Computed values

zinc-blende SiGe, zinc replacing silicon (Zn_Si), an ordered alloy, charge -1, spin 1/2, about Cs symmetry / HSE06 (remark: probably depends on the cell's size) / summed spin population Σρ(Ge): 0.58 electrons / summed spin population Σρ(Si): 0.33 electrons / summed spin population Σρ(Zn): 0.09 electrons